Computed values

non-crystalline In–Ga–Zn oxide with [In]:[Ga]:[Zn] = 4:2:3, hydroxyl's O at interstitial H (charge +1); r²SCAN with half a core hole (remark: such values missed their lab check; a learned potential made the glass; some sites aren't minima in HSE06; some sites include a lasting rearrangement of the glass); avg. O K-edge XAS ΔE_onset (16 sites, ref. same atom without defect) 1.99 eV; O K-edge absorption onset shift relative to the same atom without the defect, minimum over 16 sites 1.03 eV; edge-onset shift ΔE in the O K-edge absorption spectrum versus the same atom in the defect-free host, highest of 16 sites 2.49 eV; 1σ scatter of the energy shift of the O K-edge XAS onset over 16 sites 0.44 eV; O K-edge onset shift relative to the same atom without the defect, averaged over the 3 sites bonded to 2 In and 1 Zn 1.64 eV; O K-edge onset shift relative to the same atom without the defect, averaged over the 6 sites bonded to 1 In and 2 Zn 2.26 eV
amorphous Ga2O3, O atom (of a hydroxyl; neighbours Ga at 2.01 Å (which has 5 O), Ga at 2.07 Å (5 O); H at 0.974 Å; 0.97 Å from the defect) at interstitial H (charge +1; as a hydroxyl; nearest metals Ga at 2.5 Å, Ga at 2.6 Å, Ga at 2.6 Å, Ga at 3.2 Å and Ga at 3.3 Å); r²SCAN with a full core hole (remark: such values missed their lab check; a learned potential made the glass); defect-induced shift of the same atom's O K-edge onset 1.40 eV; shift of the intensity-weighted mean energy of the O K-edge absorption vs. the same atom with the defect absent 0.60 eV
non-crystalline In–Ga–Zn oxide with [In]:[Ga]:[Zn] = 4:1:1, O atom (of a hydroxyl; neighbours Zn at 2.02 Å (which has 4 O), In at 2.25 Å (5 O), In at 2.40 Å (5 O); H at 0.992 Å; 0.99 Å from the defect) at interstitial H (charge +1; as a hydroxyl; nearest metals Zn at 2.5 Å, In at 2.6 Å, Ga at 2.6 Å, In at 2.7 Å and In at 3.0 Å); r²SCAN with a full core hole (remark: such values missed their lab check; a learned potential made the glass); defect-induced shift of the same atom's O K-edge onset 2.01 eV; shift of the intensity-weighted mean energy of the O K-edge absorption vs. the same atom with the defect absent 1.09 eV
non-crystalline In–Ga–Zn oxide with [In]:[Ga]:[Zn] = 1:3:6, O atom (neighbours Ga at 1.84 Å (which has 4 O), Ga at 1.88 Å (4 O), Zn at 1.98 Å (4 O); 3.63 Å from the defect) at an O vacancy (charge 0; the missing O was bonded to 2 Ga and 1 Zn; nearest metals Ga at 1.3 Å, Ga at 1.3 Å, Zn at 3.0 Å, Zn at 3.0 Å and Zn at 3.5 Å); r²SCAN with a full core hole (remark: such values missed their lab check; a learned potential made the glass; includes a lasting rearrangement of the glass); defect-induced shift of the same atom's O K-edge onset -0.50 eV; shift of the intensity-weighted mean energy of the O K-edge absorption vs. the same atom with the defect absent 0.02 eV
amorphous form of InGaZnO₄, O atom (neighbours Ga at 1.84 Å (which has 4 O), Zn at 1.93 Å (4 O), Zn at 2.05 Å (4 O); 2.95 Å from the defect) at an O vacancy (charge 0; the missing O was bonded to 1 Ga and 3 Zn; nearest metals Zn at 1.7 Å, Zn at 1.8 Å, Ga at 1.8 Å, Zn at 2.6 Å and In at 3.4 Å); LAK with a full core hole on r²SCAN geometries (remark: such values missed their lab check; a learned potential made the glass); defect-induced shift of the same atom's O K-edge onset -0.13 eV; shift of the intensity-weighted mean energy of the O K-edge absorption vs. the same atom with the defect absent 0.05 eV
non-crystalline In–Ga–Zn oxide with [In]:[Ga]:[Zn] = 2:1:2, O atom (neighbours Zn at 1.93 Å (which has 4 O), Zn at 1.98 Å (4 O), Zn at 2.00 Å (4 O), In at 2.11 Å (5 O); 2.29 Å from the defect) at an O vacancy (charge +2; the missing O was bonded to 1 Ga and 3 Zn; nearest metals Ga at 1.8 Å, Zn at 2.0 Å, Zn at 2.2 Å, Zn at 2.7 Å and In at 3.6 Å); LAK with a full core hole on r²SCAN geometries (remark: such values missed their lab check; a learned potential made the glass); defect-induced shift of the same atom's O K-edge onset 0.04 eV; shift of the intensity-weighted mean energy of the O K-edge absorption vs. the same atom with the defect absent -0.25 eV
non-crystalline In–Ga–Zn oxide with [In]:[Ga]:[Zn] = 10:1:1, O atom (neighbours In at 2.16 Å (which has 6 O), In at 2.19 Å (5 O), In at 2.21 Å (5 O), In at 2.41 Å (6 O); 1.77 Å from the defect) at an O vacancy (charge +2; the missing O was bonded to 3 In; nearest metals In at 1.7 Å, In at 2.3 Å, In at 2.4 Å, In at 3.1 Å and In at 3.3 Å); r²SCAN with a full core hole (remark: such values missed their lab check; a learned potential made the glass; includes a lasting rearrangement of the glass); defect-induced shift of the same atom's O K-edge onset 0.18 eV; shift of the intensity-weighted mean energy of the O K-edge absorption vs. the same atom with the defect absent -0.01 eV
non-crystalline In–Ga–Zn oxide with [In]:[Ga]:[Zn] = 1:1:2, O atom (of a hydroxyl; neighbours Zn at 2.13 Å (which has 4 O), In at 2.17 Å (5 O), In at 2.39 Å (5 O); H at 1.018 Å; 1.02 Å from the defect) at interstitial H (charge +1; as a hydroxyl; nearest metals In at 2.5 Å, Zn at 2.5 Å, In at 2.7 Å, In at 2.7 Å and Zn at 2.7 Å); r²SCAN with half a core hole (remark: such values missed their lab check; a learned potential made the glass); defect-induced shift of the same atom's O K-edge onset 1.85 eV; shift of the intensity-weighted mean energy of the O K-edge absorption vs. the same atom with the defect absent 1.23 eV
non-crystalline In–Ga–Zn oxide with [In]:[Ga]:[Zn] = 1:2:1, O atom (neighbours Ga at 1.82 Å (which has 4 O), In at 2.06 Å (4 O), In at 2.24 Å (5 O); 3.21 Å from the defect) at an O vacancy (charge +2; the missing O was bonded to 2 Ga and 1 Zn; nearest metals Zn at 2.1 Å, Ga at 2.7 Å, Ga at 2.9 Å, Ga at 3.3 Å and Ga at 3.3 Å); r²SCAN with a full core hole (remark: such values missed their lab check; a learned potential made the glass; includes a lasting rearrangement of the glass); defect-induced shift of the same atom's O K-edge onset -0.46 eV; shift of the intensity-weighted mean energy of the O K-edge absorption vs. the same atom with the defect absent 0.45 eV
non-crystalline In–Ga–Zn oxide with [In]:[Ga]:[Zn] = 3:1:1, O atom (neighbours Ga at 1.88 Å (which has 4 O), In at 2.10 Å (4 O), In at 2.12 Å (5 O); 2.56 Å from the defect) at an O vacancy (charge +2; the missing O was bonded to 3 In; nearest metals In at 2.6 Å, In at 2.6 Å, In at 2.7 Å, In at 3.1 Å and In at 3.5 Å); r²SCAN with a full core hole (remark: such values missed their lab check; a learned potential made the glass); defect-induced shift of the same atom's O K-edge onset -0.16 eV; shift of the intensity-weighted mean energy of the O K-edge absorption vs. the same atom with the defect absent -0.21 eV
non-crystalline In–Ga–Zn oxide with [In]:[Ga]:[Zn] = 5:1:3, O atom (of a hydroxyl; neighbours Ga at 1.92 Å (which has 4 O), Zn at 2.04 Å (4 O), In at 2.47 Å (6 O); H at 1.002 Å; 1.0 Å from the defect) at interstitial H (charge +1; as a hydroxyl; nearest metals Zn at 2.2 Å, Ga at 2.4 Å, In at 2.5 Å, In at 2.8 Å and In at 2.9 Å); LAK with a full core hole on r²SCAN geometries (remark: such values missed their lab check; a learned potential made the glass); defect-induced shift of the same atom's O K-edge onset 2.02 eV; shift of the intensity-weighted mean energy of the O K-edge absorption vs. the same atom with the defect absent 0.88 eV
amorphous In-Zn oxide (In:Zn = 1:1), O atom (neighbours Zn at 1.99 Å (which has 3 O), In at 2.08 Å (5 O), In at 2.11 Å (5 O), Zn at 2.42 Å (4 O); 2.39 Å from the defect) at an O vacancy (charge 0; the missing O was bonded to 1 In and 3 Zn; nearest metals Zn at 1.5 Å, Zn at 1.7 Å, Zn at 1.7 Å, Zn at 2.7 Å and In at 3.0 Å); r²SCAN with a full core hole (remark: such values missed their lab check; a learned potential made the glass; it may ionize in a larger cell; includes a lasting rearrangement of the glass); defect-induced shift of the same atom's O K-edge onset -0.65 eV; shift of the intensity-weighted mean energy of the O K-edge absorption vs. the same atom with the defect absent -0.26 eV
non-crystalline In–Ga–Zn oxide with [In]:[Ga]:[Zn] = 5:1:6, O atom (neighbours Ga at 1.86 Å (which has 4 O), Zn at 1.96 Å (4 O), In at 2.15 Å (5 O), Zn at 2.29 Å (4 O); 2.83 Å from the defect) at an O vacancy (charge +2; the missing O was bonded to 1 In, 1 Ga and 2 Zn; nearest metals In at 2.2 Å, Zn at 2.6 Å, Zn at 2.8 Å, Ga at 2.9 Å and Zn at 3.0 Å); r²SCAN with half a core hole (remark: such values missed their lab check; a learned potential made the glass; the structure isn't a minimum in HSE06); defect-induced shift of the same atom's O K-edge onset -1.02 eV; shift of the intensity-weighted mean energy of the O K-edge absorption vs. the same atom with the defect absent -0.04 eV
amorphous In-Ga-Zn oxide (In:Ga:Zn = 1:3:2), O atom (neighbours Ga at 1.85 Å (which has 4 O), Zn at 1.90 Å (4 O), Ga at 2.09 Å (5 O); 3.48 Å from the defect) at an O vacancy (charge +2; the missing O was bonded to 3 Ga; nearest metals Ga at 1.7 Å, Ga at 1.9 Å, Zn at 3.1 Å, Zn at 3.3 Å and Ga at 3.4 Å); LAK with a full core hole on r²SCAN geometries (remark: such values missed their lab check; a learned potential made the glass; includes a lasting rearrangement of the glass); defect-induced shift of the same atom's O K-edge onset -0.66 eV; shift of the intensity-weighted mean energy of the O K-edge absorption vs. the same atom with the defect absent 0.29 eV
amorphous In-Ga oxide (In:Ga = 3:1), O atom (neighbours In at 2.12 Å (which has 5 O), In at 2.13 Å (5 O), In at 2.21 Å (5 O), In at 2.44 Å (6 O); 1.59 Å from the defect) at an O vacancy (charge +2; the missing O was bonded to 3 In; nearest metals In at 2.3 Å, In at 2.4 Å, In at 2.5 Å, In at 2.8 Å and Ga at 3.7 Å); r²SCAN with a full core hole (remark: such values missed their lab check; a learned potential made the glass); defect-induced shift of the same atom's O K-edge onset 0.14 eV; shift of the intensity-weighted mean energy of the O K-edge absorption vs. the same atom with the defect absent -0.05 eV
amorphous In-Zn-O with In:Zn = 1:3, O atom (neighbours Zn at 1.91 Å (which has 3 O), Zn at 2.00 Å (4 O), Zn at 2.01 Å (4 O), In at 2.14 Å (5 O); 3.08 Å from the defect) at an O vacancy (charge +2; the missing O was bonded to 2 In and 2 Zn; nearest metals In at 2.2 Å, Zn at 2.5 Å, Zn at 2.5 Å, In at 2.7 Å and In at 3.2 Å); r²SCAN with a full core hole (remark: such values missed their lab check; a learned potential made the glass); defect-induced shift of the same atom's O K-edge onset 0.22 eV; shift of the intensity-weighted mean energy of the O K-edge absorption vs. the same atom with the defect absent 0.10 eV
non-crystalline In–Ga–Zn oxide with [In]:[Ga]:[Zn] = 3:1:2, O atom (neighbours Zn at 1.94 Å (which has 3 O), Zn at 1.97 Å (4 O), Zn at 1.99 Å (4 O), Zn at 2.00 Å (4 O); 3.18 Å from the defect) at an O vacancy (charge 0; the missing O was bonded to 1 In, 1 Ga and 2 Zn; nearest metals Ga at 1.8 Å, Zn at 1.9 Å, Zn at 2.4 Å, In at 2.5 Å and In at 3.4 Å); r²SCAN with a full core hole (remark: such values missed their lab check; a learned potential made the glass); defect-induced shift of the same atom's O K-edge onset -0.50 eV; shift of the intensity-weighted mean energy of the O K-edge absorption vs. the same atom with the defect absent 0.05 eV
non-crystalline In–Ga–Zn oxide with [In]:[Ga]:[Zn] = 2:1:1, O atom (of a hydroxyl; neighbours In at 2.16 Å (which has 5 O), In at 2.22 Å (6 O); H at 0.980 Å; 0.98 Å from the defect) at interstitial H (charge +1; as a hydroxyl; nearest metals Zn at 2.5 Å, In at 2.6 Å, In at 2.7 Å, In at 2.9 Å and In at 3.2 Å); LAK with a full core hole on r²SCAN geometries (remark: such values missed their lab check; a learned potential made the glass); defect-induced shift of the same atom's O K-edge onset 2.04 eV; shift of the intensity-weighted mean energy of the O K-edge absorption vs. the same atom with the defect absent 0.94 eV
amorphous In-Ga-O with In:Ga = 1:1, O atom (neighbours Ga at 1.83 Å (which has 4 O), In at 2.14 Å (4 O), In at 2.17 Å (6 O); 2.18 Å from the defect) at an O vacancy (charge +2; the missing O was bonded to 1 In and 2 Ga; nearest metals Ga at 2.3 Å, Ga at 2.3 Å, Ga at 2.6 Å, Ga at 2.8 Å and In at 3.1 Å); LAK with a full core hole on r²SCAN geometries (remark: such values missed their lab check; a learned potential made the glass); defect-induced shift of the same atom's O K-edge onset -0.24 eV; shift of the intensity-weighted mean energy of the O K-edge absorption vs. the same atom with the defect absent -0.13 eV
amorphous In-Ga-Zn oxide (In:Ga:Zn = 1:1:4), O atom (neighbours Zn at 1.89 Å (which has 3 O), Zn at 2.05 Å (5 O), Zn at 2.06 Å (4 O), Zn at 2.15 Å (4 O); 2.86 Å from the defect) at an O vacancy (charge 0; the missing O was bonded to 4 Zn; nearest metals Zn at 1.7 Å, Zn at 1.8 Å, Zn at 2.0 Å, Zn at 2.1 Å and Zn at 2.8 Å); r²SCAN with half a core hole (remark: such values missed their lab check; a learned potential made the glass); defect-induced shift of the same atom's O K-edge onset -0.28 eV; shift of the intensity-weighted mean energy of the O K-edge absorption vs. the same atom with the defect absent -0.20 eV